compound	space group	case	method	near-Fermi-level density of states (DOS, window half-width ≈ 0.4 eV) [states/eV per atom]
Rh6SrGeAs3	P-6m2	neutral Ge on the As site (GeAs), periodic cell with 33 atoms	r2SCAN	0.437